Calculated properties

At the vdW-DF3-opt1 level, tetragonal Sc4IrPd3 [P4/mmm, No. 123] shows a ΔHf of -1.0 eV atom⁻¹.

At the SevenNet-l3i5 (machine-learned potential) level, orthorhombic IrPtO4 [Cmmm, No. 65] shows a cell volume per atom of 11 Å³ per atom.

At the HSE level, VRhPtZn [I-4m2] shows a DOS within ~0.4 eV of EF of 0.302 states/eV per atom, a spin polarization near the Fermi level of 13.65 % and a largest single-site spin moment (m_max) of 1.494 Bohr magnetons.

At the GGA-PBEsol level, TiWAlC [P-3m1] shows a lowest optical-branch frequency at the BZ center (negative for an imaginary mode) of 87.87 cm⁻¹, a phonon-induced electrical resistivity parallel to the basal plane at 300 K of 13.29 μΩ cm, a c-axis electron-phonon resistivity at 300 K of 182.4 μΩ cm, an electron-phonon coupling parameter of 0.320 and a mean free path of electrons at 300 K of 9.576 nm.

According to r²SCAN+D3(BJ), SbI3Br2Cl6 [P-1] (at 4.5 GPa) has a distance from bromine to the furthest atom in its first coordination sphere of 2.484 angstrom and a ΔV/V of -21.00 %.

According to OFR2, rhombohedral InGa3PSb3 [R3m, No. 160] has a ΔHf of -0.2 eV atom⁻¹.

According to MS2, monoclinic Al3GaP2Bi2 [C2, No. 5] (remark: doubtful: it includes the strain energy of another functional's geometry) has a formation energy referenced to the I-42d phases of Al2PBi and Ga2PBi of 1.410 meV/atom.

At the HSE level, trigonal Zr4Si2CN [P-3m1, No. 164] (-0.75% (0001) biaxial strain) shows a cell volume per atom of 15 Å³ per atom.

According to GGA-PBEsol, half-Heusler VCoSb (at a pressure of 2.5 GPa) has a DOS within ~0.2 eV of EF of 1.243 states/eV per atom, an average vF of 1.158 10⁵ m/s, a spin polarization near the Fermi level of 94.12 % and a largest single-site spin moment (m_max) of 1.035 Bohr magnetons.

According to PET-OMAD-S (machine-learned potential), orthorhombic MgZn3Se3Te [Amm2, No. 38] has a cell volume per atom of 25 Å³ per atom.

At the BLYP level, infinite-layer SrCuO2 [P4/mmm, No. 123] shows a ΔHf of -1.9 eV atom⁻¹.

At the HSE level, CaAu2SiSTe3 [Cm] shows a cell volume per atom of 29 Å³ per atom.

At the r²SCAN+rVV10 level, monoclinic WMo2STe3Se2 [Cm, No. 8] (+3% biaxial (001) strain at constant perpendicular cell length) shows a lowest optical-branch frequency at the BZ center (negative for an imaginary mode) of 75.98 cm⁻¹.

As measured, BiFeO3 (perovskite) has a saturation moment per atom of 0.01 μB (in a saturating field, 5 K, weak ferromagnetism of canted antiferromagnet, epitaxial film, SQUID magnetometry). At the SCAN+rVV10 level, R-phase BiFeO3 (-3% (0001) biaxial strain) shows a net magnetic moment μ of 0.0 μB per atom.

According to HSE, hexagonal InCu3 [P-6m2, No. 187] has a ΔHf of 0.2 eV atom⁻¹.

In experiments on HfSe2 (P-3m1), the density is 7.46 g/cm³. At the HSE level, orthorhombic HfSe2 [Pnma, No. 62] shows a ρ of 9.008 g cm⁻³, a mean nearest-neighbour distance of 2.764 angstrom, a unit-cell parameter a of 7.143 angstrom, a lattice parameter b of 4.012 angstrom, a c-axis length of 8.656 angstrom and a mean distance between the Se site and its first-shell neighbors of 2.781 angstrom.

According to r²SCAN, orthorhombic AlB2N3 [Imm2, No. 44] has a cell volume per atom of 7 Å³ per atom.

At the HSE level, rhombohedral AlBN2 [R3m, No. 160] (at a pressure of 15 GPa) shows a computed minimum direct energy gap of 5.183 eV.

According to GGA-PBEsol, SrMgS2O8 [R-3] has a cell volume per atom of 12 Å³ per atom.

According to GGA-PBEsol, Nb4SnC2P [P-6m2] (on the lattice of Nb4GaC2P) has a computed energy gap of 0.0 eV.

At the r²SCAN+rVV10 level, NaLi2V3O6 [Cm] shows a computed energy gap of 1.0 eV.

At the HSE12 level, tetragonal Pt2CuAg5 [I4/mmm, No. 139] shows a computed energy gap of 0.0 eV.

At the HISS level, orthorhombic Co10SiGe [Imm2, No. 44] (remark: doubtful: the cell isn't fully relaxed) shows a cell volume per atom of 12 Å³ per atom.

At the PET-OMat-S+D3(BJ) (machine-learned potential) level, YScIn2N4 [I4/mmm] shows a cell volume per atom of 13 Å³ per atom.